1. TaTiAl2 in P4/mmm, 1:1 superlattice: DFT (PBEsol) ρλ figure of merit for basal-plane transport 9.782 10⁻¹⁶ Ω m², out-of-plane (c-axis) ρλ product 10.37 10⁻¹⁶ Ω m², Poisson's ratio (Voigt–Reuss–Hill average) 0.287, vL (polycrystal) 5.688 km/s, transverse elastic wave velocity in the polycrystal 3.108 km/s, Debye temperature ΘD from the average sound velocity 408.8 K